DFT results

According to r²SCAN+U, hexagonal MnScO3 in P6_3cm has a shear modulus of 78 GPa and a Young's modulus of 207 GPa.

According to r²SCAN, orthorhombic TiFeAl in Imma has a shear modulus of 92 GPa and a Young's modulus of 223 GPa.

According to r²SCAN, monoclinic Nb5CrC5 in Cm has a shear modulus of 157 GPa and a Young's modulus of 387 GPa.

At the r²SCAN level, B2CO5 in Cmc21 shows a shear modulus of 145 GPa and a Young's modulus of 344 GPa.

At the r²SCAN level, orthorhombic CaSn2O4 in Imma shows a shear modulus of 19 GPa and a Young's modulus of 53 GPa.

According to r²SCAN+U, Ca2Cu3O5 in Cmmm has a shear modulus of 51 GPa and a Young's modulus of 135 GPa.

According to r²SCAN, orthorhombic ScFeAl2 in Cmcm has a shear modulus of 48 GPa and a Young's modulus of 124 GPa.

According to r²SCAN, tetragonal NbV2Ga in P4_2/mmc has a shear modulus of 67 GPa and a Young's modulus of 174 GPa.

At the r²SCAN level, orthorhombic Mn3B in Pnma shows a shear modulus of 114 GPa and a Young's modulus of 251 GPa.

At the r²SCAN+U level, orthorhombic LaCrO3 in Pnma shows a shear modulus of 99 GPa and a Young's modulus of 252 GPa.

According to r²SCAN, LiNbO3-type MnTiO3 has a shear modulus of 73 GPa and a Young's modulus of 191 GPa.

According to r²SCAN, Nb2V3Sb4 in C2/m has a shear modulus of 49 GPa and a Young's modulus of 121 GPa.

At the r²SCAN level, cubic Ba2CaMoO6 in Fm-3m shows a shear modulus of 68 GPa and a Young's modulus of 173 GPa.

At the r²SCAN+U level, triclinic Cu6B12O25 in P1 shows a shear modulus of 104 GPa and a Young's modulus of 262 GPa.

At the r²SCAN level, Dy2MoO5 in P4/m shows a shear modulus of 69 GPa and a Young's modulus of 182 GPa.

According to r²SCAN, rhombohedral Fe5ZrO8 in R3m has a shear modulus of 53 GPa and a Young's modulus of 144 GPa.

At the r²SCAN+U level, AcTiO3 in Pnma shows a shear modulus of 64 GPa and a Young's modulus of 170 GPa.

According to r²SCAN+U, monoclinic Fe2NF3 in P2_1/c has a shear modulus of 28 GPa and a Young's modulus of 74 GPa.

According to r²SCAN, NiAs-type MgTe in P6_3/mmc has a shear modulus of 24 GPa and a Young's modulus of 62 GPa.

At the r²SCAN level, tetragonal Cu4FeS4 in I-42m shows a shear modulus of 35 GPa and a Young's modulus of 92 GPa.

According to r²SCAN, Be15SiB2C6 in Imm2 has a shear modulus of 218 GPa and a Young's modulus of 475 GPa.

At the r²SCAN level, orthorhombic La2Co2In in Cmmm shows a shear modulus of 28 GPa and a Young's modulus of 72 GPa.

At the r²SCAN level, tetragonal Mn4Fe3 in I4/mmm shows a shear modulus of 55 GPa and a Young's modulus of 138 GPa.

According to r²SCAN, orthorhombic Ti3Co2NiCuIn in Pmm2 has a shear modulus of 69 GPa and a Young's modulus of 179 GPa.

At the r²SCAN level, PbIn2S4 in Pnma shows a shear modulus of 28 GPa and a Young's modulus of 74 GPa.

At the r²SCAN level, cubic ScAuSi in F-43m shows a shear modulus of 52 GPa and a Young's modulus of 135 GPa.

According to r²SCAN, cubic BaRe4O12 in Im-3m has a shear modulus of 138.8 GPa and a Young's modulus of 351 GPa.

At the r²SCAN+U level, rhombohedral Al2VO4 in R-3m shows a shear modulus of 54 GPa and a Young's modulus of 133 GPa.

At the r²SCAN+U level, monoclinic LiNiO2 in P2_1/c shows a shear modulus of 83 GPa and a Young's modulus of 208 GPa.

At the r²SCAN level, TcPd5 in C2/m shows a shear modulus of 68 GPa and a Young's modulus of 183 GPa.

At the r²SCAN level, tetragonal AgBiF4 in I4_1/amd shows a shear modulus of 23 GPa and a Young's modulus of 63 GPa.

According to r²SCAN, hexagonal Co3Ge in P6_3/mmc has a shear modulus of 58 GPa and a Young's modulus of 159 GPa.